Calculated properties

Within DFT-r2SCAN, Ba2CeWS6 (P4/mmm, no. 123) (remark: doubtful: it includes the strain energy of another functional's geometry) is found to have a formation energy of -1.57 eV/atom.
Within DFT-PBE, HfTi2NiSi4 (Pm, no. 6) is found to have a formation energy of -0.55 eV/atom.
Pb6SSe2Te3 (C2, no. 5) was studied in PET-OMAD-S (machine-learned potential), where its formation energy equals -0.44 eV/atom.
Within DFT (LDA), Hf2N2Te (P-3m1, no. 164) (remark: doubtful: it includes the strain energy of another functional's geometry) is found to have a formation energy of -1.68 eV/atom.
Within PBEsol+D3, CuSbI4 (P2/m, no. 10) is found to have a formation energy of -0.50 eV/atom.
Within DFT-PBEsol, ScInN2 (P3m1) is found to have a formation energy of -0.89 eV/atom.
Within PET-OMat-S (machine-learned potential), Hf3Si3N8 (R3, no. 146) is found to have a formation energy of -1.21 eV/atom.
stishovite (SiO2) (P42/mnm) was studied in DFT-r2SCAN, where its formation energy equals -2.88 eV/atom. When it is measured, the formation enthalpy is -874.4 kJ/mol (stishovite, 298 K).
A 2D slab of NbS2 was studied in MACE-MPA-0 (machine-learned potential), where its formation energy equals -1.03 eV/atom.
Within DFT-PBEsol, ZrGeO4 (R-3m, no. 166) is found to have a formation energy of -2.27 eV/atom.
Within SevenNet-l3i5 (machine-learned potential), ZrGe3O8 (Cm, no. 8) is found to have a formation energy of -1.89 eV/atom.
LiGa2As2 (Cmmm, no. 65) was studied in DFT (LDA), where its formation energy equals -0.02 eV/atom.
GaAlNSb (Pmm2, no. 25) was studied in PET-OMAD-S (machine-learned potential), where its formation energy equals -0.18 eV/atom.
Ge2SbAsTe5 (P3m1, no. 156) was studied in LAK (remark: doubtful: it includes the strain energy of another functional's geometry), where its formation energy equals 0.09 eV/atom.
CsAuC2N2 (R-3, no. 148) was studied in DFT-PBE, where its formation energy equals -0.16 eV/atom.
Ga4AlBAs6 (Cm, no. 8) was studied in MACE-MPA-0 (machine-learned potential), where its formation energy equals -0.22 eV/atom.
Within DFT-PBE, Ni4Sn3Sb9 (Cm, no. 8) is found to have a formation energy of -0.15 eV/atom.
Al3TaO7 (Cmmm, no. 65) was studied in DFT-PBEsol (remark: doubtful: it includes the strain energy of another functional's geometry), where its formation energy equals -2.47 eV/atom.
PdNi (R-3m, no. 166) (input structure in space group R-3m) was studied in DFT-PBE, where its formation energy equals 0.05 eV/atom.
η-Cu2In was studied in DFT-PBEsol, where its formation energy equals 0.07 eV/atom. Experimentally, it has a formation enthalpy of -24 kJ/mol (η).
Within rev-vdW-DF2, TaNb2ReS8 (P2/m) is found to have a formation energy of -0.98 eV/atom.
Fe3PtPd4Ni4 (Pmm2, no. 25) was studied in AM05 (remark: doubtful: it includes the strain energy of another functional's geometry), where its formation energy equals -0.06 eV/atom.
Within PW91, ordered Ba0.5Sr0.5Hf0.5Zr0.5O3 (F-43m, no. 216) (remark: doubtful: it includes the strain energy of another functional's geometry) is found to have a formation energy of -3.56 eV/atom.
Within PET-OMat-S (machine-learned potential), ZrNb5CN5 (P4mm) is found to have a formation energy of -1.03 eV/atom.